Computed values

Compound & Space group & System & Functional & Remark & Result \\
\hline
NbP & I4_1md & under biaxial strain of -3% in the (001) plane, other dimensions fixed & GGA-PBEsol & - & mean nearest-neighbour distance 2.466 Å; minimum distance from P to its nearest neighbors 2.466 Å; maximum first-shell P–neighbour separation r_max 2.471 Å \\
Pd2Pt2SeSTe2 & P3m1 & same cell size and shape as Pd2Ni2SeSTe2 & GGA-PBE & - & average DOS within approximately ±0.2 eV of the Fermi level 0.488 states/eV per atom \\
HgZn3S4 & Pm & at 6 GPa & PBE+D3 & - & theoretical energy band gap 1.55 eV \\
InGaAlAs3 & Cm & - & PET-OMat-S+D3(BJ) (machine-learned potential) & - & G_Hill 32.26 GPa; aggregate Young's modulus Y (VRH) 82.79 GPa; Voigt-Reuss-Hill Poisson ratio ν_VRH 0.283; HV (empirical estimate) 4.871 GPa; isotropic aggregate VP 4.662 km s⁻¹; shear sound speed (polycrystalline) 2.564 km s⁻¹ \\
cubic perovskite SrNbO3 & Pm-3m & - & revTPSS & doubtful & average DOS within approximately ±0.2 eV of the Fermi level 0.245 states/eV per atom \\
InCu7O4 & C2/m & - & GGA-PBE & - & hole eff. mass (directional harmonic avg.) 1.442 m_0 \\
LiCaGaAs2 & P3m1 & - & GGA-PBE & doubtful & G_Hill 28.77 GPa; aggregate Young's modulus Y (VRH) 70.76 GPa; elastic stiffness c11 86.86 GPa; elastic stiffness c12 28.31 GPa; elastic stiffness c13 23.83 GPa; elastic stiffness c33 70.20 GPa \\
BaCaTi2O6 & P4mm & - & SevenNet-l3i5 (machine-learned potential) & - & elastic stiffness c11 256.7 GPa; elastic stiffness c12 112.7 GPa; elastic stiffness c13 72.46 GPa; elastic stiffness c33 61.04 GPa; elastic stiffness c44 -929.0 GPa \\
ZrPtS2Se2 & P3m1 & [0001], [1-100] shear strain component = +2.25% & HSE & - & theoretical energy band gap 0.51 eV \\
SiGe & R-3m & - & GGA-PBEsol & - & a 3.929 Å; c-axis length 19.26 Å; theoretical density 3.898 g/cm3; mean nearest-neighbour distance 2.397 Å; minimum distance from Ge to its nearest neighbors 2.407 Å; maximum first-shell Ge–neighbour separation r_max 2.427 Å \\
Pb5Cl2Br8 & P4/n & - & GGA-PBE & doubtful & hole eff. mass (directional harmonic avg.) 1.430 m_0 \\
Ca8Sb4OH2 & I4/mmm & - & GGA-PBEsol & - & heat of formation -1.28 eV/atom \\